Computed values

Hf8ZrTi3N4 (C2/m) by r2SCAN => mean bond length at the Ti site for 2-fold coordination 2.066 angstrom, mean bond length at the Zr site for 2-fold coordination 2.212 angstrom